DFT results

compound & space group & case & method & remark & net μ$_{spin}$ per cell [μ_B] & largest local spin magnetic moment μ$_{spin}$ [μ_B] \\
\hline
Na2TaNbO6 & R3 & neutral Ta interstitial, 40-atom cell & AM05 & - & 1 & 0.583 \\
W2SSe2Te & P3m1 & Br substituting for Se (site 3 of 4), 25% Br & vdW-DF-C09 & doubtful & 0.293 & 0.208 \\
ZnO & F-43m & neutral Zn vacancy, 32-atom cell & DFT (PBEsol) & doubtful: the moment doesn't fit the electron count, so bands are partly filled on this k-mesh & 0.887 & 0.105 \\
SrSi6N8 & Imm2 & C substituting for N (site 1 of 3), 12.5% C & PBEsol+D3(BJ) & - & 1 & 0.210 \\